According to PET-OMat-S (machine-learned potential), Ag3Y6Al2In [Immm] (remark: without LO-TO splitting) has a maximum zone-center phonon frequency (no LO-TO splitting) of 229 cm-1. At the DFT-PBEsol level, TiGeO4 [I-4m2] shows a volume per atom of 11 Å3/atom. According to MS-B86bl, SrLaCuGa [F-43m] has a formation energy from the elements of -0.2 eV/atom. According to PET-OMat-S (machine-learned potential), Ba2AuAs [Fm-3m] has a volume per atom of 33 Å3/atom. According to SevenNet-0+D3(BJ) (machine-learned potential), In2AlP2As [Cm] (2 GPa) has a softest optical mode frequency at q = 0 (negative if unstable) of 41.28 cm-1. At the DFT-PBEsol level, TaNbCuAl3 [R3m] shows a volume per atom of 15 Å3/atom. At the DFT (LDA) level, Pb4SnTe5 [Immm] (remark: without LO-TO splitting) shows a maximum zone-center phonon frequency (no LO-TO splitting) of 117 cm-1. At the DFT (LDA) level, CuGeSiP3 [Cm] shows a theoretical E_gap of 0.0 eV.